Computed values

| Crystal | Case | Functional | Remark | Lowest segregation energy, referenced to a substitutional site in bulk NiAl (negative values favour segregation) [eV] |
|---|---|---|---|---|
| Mn substituting for Ni at the Σ5 (310)[001] symmetric tilt grain boundary in CsCl-type NiAl | one solute atom per 0.78 nm² | r²SCAN | not checked against measurements | -0.69 |